| Compound | Space group | Theory | Magnetic moment [μB/atom] |
|---|---|---|---|
| Ac2TeO6 | P321, trigonal | r²SCAN | 0.00 |